Simulation summary

Compound; Case; Functional; Remark; Shortest Ru-Ir distance from the solute [Å]; q_Bader of the Ru solute [e]; Hirshfeld magnetic moment of the ruthenium solute [Bohr magnetons]; Voronoi cell volume of the Ru solute [Å3]
Ru at the coincidence interface of Ir(111) with β-Si3N4(0001); most stable site, one solute atom per 1.60 nm², matched at 25:3 surface cells, rotated by 30°, Si3N4 strained by 3.2% and 3.2%; r2SCAN; an idealized interface, with no sites tried inside the Si3N4; 2.64; 0.42; 0.00; 13.9